compound, functional, remark, result
gas-phase abstraction reaction Al(CH3CH(CH3)O)(CH3)2 + NH2 → Al(CH3CH(CH2)O)(CH3)2 + NH3, transition-state theory with Eckart tunneling on ωB97M-V//ωB97X-D3(BJ), "overstated, as the saddle lies below the reactants", log10 of the fraction of collisions leading to reaction at 100 °C (high-pressure limit) -0.1; log10 of the fraction of collisions leading to reaction at 200 °C (high-pressure limit) -0.8; log10 of the fraction of collisions leading to reaction at 300 °C (high-pressure limit) -1.5; log10 of the fraction of collisions leading to reaction at 400 °C (high-pressure limit) -2.1
gas-phase ligand-exchange reaction SiF4 + SiH(CH3)3 → SiHF3 + SiF(CH3)3, transition-state theory with Eckart tunneling on ωB97M-V//ωB97X-D3(BJ), not checked against measurements, log10 of the fraction of collisions leading to reaction at 100 °C (high-pressure limit) -24.4; log10 of the fraction of collisions leading to reaction at 200 °C (high-pressure limit) -20.2; log10 of the fraction of collisions leading to reaction at 300 °C (high-pressure limit) -17.5; log10 of the fraction of collisions leading to reaction at 400 °C (high-pressure limit) -15.6
gas-phase ligand-exchange reaction NbI5 + BCl3 → NbClI4 + BCl2I, transition-state theory with Eckart tunneling on ωB97M-V//ωB97X-D3(BJ), not checked against measurements, log10 of the fraction of collisions leading to reaction at 100 °C (high-pressure limit) -8.6; log10 of the fraction of collisions leading to reaction at 200 °C (high-pressure limit) -8.0; log10 of the fraction of collisions leading to reaction at 300 °C (high-pressure limit) -7.5; log10 of the fraction of collisions leading to reaction at 400 °C (high-pressure limit) -7.2
gas-phase ligand-exchange reaction RuHF4 + SiH4 → RuH2F3 + SiH3F, transition-state theory with Eckart tunneling on ωB97M-V//ωB97X-D3(BJ), "not checked against measurements; needs a change of spin, so may be far slower", "log10(k∞/k_coll) at 100 °C, quartet path -9.7; log10(k∞/k_coll) at 200 °C, quartet path -8.5; log10(k∞/k_coll) at 300 °C, quartet path -7.6; log10(k∞/k_coll) at 400 °C, quartet path -7.0"